crystal & functional & remark & log10 of the forward rate constant in s⁻¹ (200 °C, per site at unit coverages) & log10 of the forward rate constant in s⁻¹ (300 °C, per site at unit coverages) & log10 of the forward rate constant in s⁻¹ (400 °C, per site at unit coverages) & log10 of the backward rate constant in s⁻¹ (300 °C, per site at unit coverages) \\
\hline
the reaction MoCl4* + B* → MoCl3* + BCl* on Mo(110) & harmonic transition-state theory on rev-vdW-DF2 & this method missed its lab check on barriers; further bonds break past the saddle & 2.7 & 4.5 & 5.8 & 11.9 \\
conversion of adsorbed CH$_2$CO and adsorbed oxygen into adsorbed CHCO and adsorbed OH on Ru(10-11) & harmonic transition-state theory on optB88-vdW//rev-vdW-DF2 & the same calculation in rev-vdW-DF2 missed its lab check on barriers & -0.9 & 1.6 & 3.4 & 4.7 \\